Simulation summary

At the TASK level, an O vacancy with added 2 H near the interface of amorphous ZrO2 on amorphous SiO2 (1.2 Å into the amorphous ZrO2 from interface 1) (remark: one site in one model; a metastable level in HSE06; the passivant doesn't stay bonded at the defect; the same calculation in HSE06 missed its lab check) shows an E_t − E_v (+3/+2), a-ZrO2 of 1.41 eV. According to r²SCAN, an O vacancy with 2 N in place of 2 O beside it near the interface of amorphous ZrO2 on amorphous Al2O3 (0.1 Å into the amorphous Al2O3 from interface 1) (remark: one site in one model; a metastable level in HSE06; involves a charge at which two N have bonded as N2 or its anion; a nearby site is lower; a lower state of another sort isn't counted; the defect moves or rebonds away from this site; includes a wider rearrangement of the stack; the same calculation in HSE06 missed its lab check) has an E_t − E_v (+2/+1), a-ZrO2 of 2.89 eV.